DFT results

- a free-standing (100) film of 8 cation layers cut from tetragonal (P42/nmc) ZrO2, indexed on a 3.6 × 3.6 × 5.2 Å cell, with 3 × (O replaced by 2 F) on each face per 37 Å² cell: r²SCAN+rVV10 (remark: not checked against measurements; it may have no barrier to the lower form; only metastable) percent change in the distance between cation planes 1 and 2 with respect to the bulk (counting from the side with the higher vacuum level) 10.6 %, percent change in the distance between cation planes 2 and 3 with respect to the bulk (counting from the side with the higher vacuum level) -2.7 %, percent change in the distance between cation planes 3 and 4 with respect to the bulk (counting from the side with the higher vacuum level) 2.5 %, percent change in the distance between cation planes 4 and 5 with respect to the bulk (counting from the side with the higher vacuum level) -0.6 %, percent change in the distance between cation planes 5 and 6 with respect to the bulk (counting from the side with the higher vacuum level) -1.1 %, percent change in the distance between cation planes 6 and 7 with respect to the bulk (counting from the side with the higher vacuum level) 8.9 %